DFT results

Within HSE, Sc_C in 4H-silicon carbide in No. 186 (polytype 4H, h site, charge q = +1, relaxed off-site into a configuration resembling Sc_i–V_C) (remark: from a small supercell, whose images affect the defect strongly) is found to have a smallest eigenvalue of the on-site force-constant matrix of Sc of 21.8 eV/Å², a middle eigenvalue of the on-site force-constant matrix of Sc of 29.8 eV/Å² and a maximum principal value of the onsite force-constant tensor Φii of the scandium atom of 33.6 eV/Å².

Within HSE06 + Boltzmann transport with a constant mean free path, Ni2NbAl in No. 225 (geometry optimized at the r²SCAN level) (remark: not checked against measurements; the lattice has imaginary phonons at 295 K in one or more functionals) is found to have an orbital contribution to the transverse MR ratio (3-axis avg., B·λ = 100 T·nm) of 0.71 %, an orbital contribution to the transverse MR ratio (3-axis avg., B·λ = 1000 T·nm) of 39 %, an orbital magnetoresistance with field parallel to current (average of three axes, B times mean free path = 100 T nm) of 0.29 % and an orbital magnetoresistance with field parallel to current (average of three axes, B times mean free path = 1000 T nm) of 5.3 %.

Within PBEsol on rescaled r2SCAN geometries, a free-standing (111) nanofilm (thickness 1.9 nm) of silver in No. 225 (8 monolayers) is found to have a density of states at the Fermi level of 0.283 states/(eV atom).

initially bare anatase TiO2(101), after replacing 0.9 O per nm² by S (A = 1.16 nm² per surface cell) was studied in r2SCAN+rVV10, where its mean net atomic charge (Bader) of added S with 2 Ti neighbours equals -0.86 e and its mean S-Ti bond length for added S bonded to 2 Ti equals 2.311 Å.